Calculated properties

With LDA, we obtain for a Pb substitutional on Al in purple gold (AuAl2) (1 in every 16 substituted) (remark: doubtful: it includes the strain energy of another functional's geometry) an energy of substitution of 1.63 eV.

Calculations on a Zn substitutional on In in MgRh3In2 (P-3m1, No. 164) (1 in every 12 substituted) with HSE06 yield an energy of substitution of 0.58 eV.

With r2SCAN+D3(BJ)-ATM, we obtain for a Mg substitutional on Ca in CaTeO4 (P2/c, No. 13) (1 in every 8 substituted) an energy of substitution of 1.48 eV.

Calculations on a Pd substitutional on Ti in 1T-TiS2 (P-3m1, No. 164) (1 in every 9 substituted) with PBEsol (remark: doubtful: it includes the strain energy of another functional's geometry) yield an energy of substitution of 3.75 eV.

With rVV10, we obtain for Sb substituting for Se in 2H-TaSe2 (P63/mmc) (1 in 16) an energy of substitution of 1.97 eV.

With HSE06, we obtain for Sc substituting for Y (6-fold site) in YNi3Ga2 (P6/mmm) (1 in 6) an energy of substitution of 0.20 eV.

With PET-OMat-S (machine-learned potential), we obtain for a Cl substitutional on Br in Tl5Te2Br (I4/mcm, No. 140) (1 in every 4 substituted) an energy of substitution of -0.27 eV.

Calculations on a Pb substitutional on In in Sc3Pd2In3 (P-62m, No. 189) (1 in every 9 substituted) with vdW-DF2 (remark: doubtful: it includes the strain energy of another functional's geometry) yield an energy of substitution of 0.28 eV.

Calculations on a Na substitutional on Ta (6-fold site) in epsilon-TaN (P-62m, No. 189) (1 in every 18 substituted) with r2SCAN yield an energy of substitution of 2.78 eV.

With BEEF-vdW, we obtain for a Fe substitutional on Ni (site 1 of 5) in MoMnNi14 (P4/mmm, No. 123) (1 in every 28 substituted) (remark: doubtful: it includes the strain energy of another functional's geometry) an energy of substitution of -0.42 eV.

Calculations on a W substitutional on Ti in Zr3Ti2Sb3 (P6_3/mcm, No. 193) (1 in every 8 substituted) with OFR2 (remark: doubtful: it includes the strain energy of another functional's geometry) yield an energy of substitution of 2.03 eV.

Calculations on Cd substituting for Hg in HgZn3S4 (P-43m) (1 in 4) with SevenNet-l3i5 (machine-learned potential) yield an energy of substitution of -1.07 eV.

Calculations on P substituting for Ge in SiGe (Pnnm) (1 in 16) with HSE06 (remark: doubtful: it includes the strain energy of another functional's geometry) yield an energy of substitution of 0.70 eV.

With PET-MAD-S 1.6 (machine-learned potential), we obtain for a Sb substitutional on Bi in Zr4Bi3 (I-43d, No. 220) (1 in every 12 substituted) an energy of substitution of -0.85 eV.

With PET-OMat-S (machine-learned potential), we obtain for an Ir substitutional on In in orthorhombic InS (Pnnm, No. 58) (1 in every 16 substituted) (remark: doubtful: it relaxed to a cell whose proportions differ from the given one's by over 8%) an energy of substitution of 1.50 eV.

Calculations on a Zr substitutional on Pt in PtCu3 (Pm-3m, No. 221) (1 in every 8 substituted) with SG4 (remark: doubtful: it includes the strain energy of another functional's geometry) yield an energy of substitution of 0.48 eV.

With LDA, we obtain for a Si substitutional on Zn in kesterite-type Cu2ZnGeS4 (1 in every 5 substituted) (remark: doubtful: it includes the strain energy of another functional's geometry) an energy of substitution of 2.47 eV.

With r2SCAN, we obtain for a B substitutional on C (site 4 of 6) in Zr2Ta2AlC3 (P3m1, No. 156) (1 in every 24 substituted) an energy of substitution of 0.65 eV.

Calculations on a Be substitutional on Ir in IrO2 (P4_2/mnm, No. 136) (1 in every 8 substituted) with HSE06 yield an energy of substitution of -1.71 eV.

Calculations on Sb substituting for Si in gamma-Y2Si2O7 (P21/c) (1 in 8) with HSE06 yield an energy of substitution of 7.00 eV.

Calculations on a Zn substitutional on Cu (next to 2 Ag and 10 Cu) in NiAg2Cu5 (Pmmm, No. 47) (1 in every 20 substituted) with PET-OMAD-S (machine-learned potential) yield an energy of substitution of -0.43 eV.

Calculations on an O substitutional on N in Ca2Fe2Ge2N (C2/m, No. 12) (1 in every 4 substituted) with r2SCAN yield an energy of substitution of -3.65 eV.

Calculations on V substituting for Sn in MgGa2SnN4 (I-42m) (1 in 4) with PBEsol yield an energy of substitution of -1.56 eV.

With MACE-MPA-0 (machine-learned potential), we obtain for a Te substitutional on Cl (next to 1 Na and 1 Sc) in NaScIn2Cl6 (R3, No. 146) (1 in every 18 substituted) an energy of substitution of 2.36 eV.

With AM05, we obtain for a Sc substitutional on Ca in cubic inverse perovskite Ca3GeO (1 in every 24 substituted) (remark: doubtful: it includes the strain energy of another functional's geometry) an energy of substitution of 0.42 eV.

With PBEsol, we obtain for a Ga substitutional on Sn in SrSnF6 (R-3, No. 148) (1 in every 4 substituted) an energy of substitution of 3.19 eV.

With SevenNet-0 (machine-learned potential), we obtain for Pb substituting for Na (site 1 of 2) in Na2LiTlCl6 (R3) (1 in 6) an energy of substitution of 0.46 eV.

With r2SCAN, we obtain for Bi substituting for Y (next to 2 As and 4 Se) in Y4AsSe3 (I4/mmm) (1 in 16) an energy of substitution of 4.35 eV.

With rVV10, we obtain for Cl substituting for Se (site 3 of 7) in In2Ga6Se7S (P3m1) (1 in 21) an energy of substitution of 0.37 eV.

Calculations on Ge substituting for As (site 6 of 6) in Al7PAs6 (Cm) (1 in 18) with SevenNet-l3i5+D3(BJ) (machine-learned potential) yield an energy of substitution of 1.32 eV.

Calculations on a Bi substitutional on As (site 6 of 6) in Ga8PAs6Sb (Pm, No. 6) (1 in every 12 substituted) with r2SCAN+D3(BJ) yield an energy of substitution of 1.29 eV.

Calculations on substitutional Mn (12-fold site) in beta-W (1 in every 32 substituted) with PBEsol yield an energy of substitution of 0.18 eV.